DFT results

Crystal, System, Functional, Remark, Quadrupole coupling C_Q of ¹⁷O [MHz], Field-gradient asymmetry η
amorphous InGaZnO4 (cooled at 3 K/ps), "O atom (bonded to 1 In, 1 Ga and 1 Zn; 2.29 Å from the defect) at interstitial H (charge -1; as a hydroxyl; nearest metals Ga at 2.4 Å, Ga at 2.5 Å, Zn at 2.5 Å, Ga at 2.8 Å and In at 2.8 Å)", DFT (r2SCAN), "such values missed their lab check; a learned potential made the glass; the structure isn't a minimum in HSE06; metals trap two of the electrons, and in HSE06 such forms are almost never as stable as charge +1; includes a lasting rearrangement of the glass", 5.83, 0.10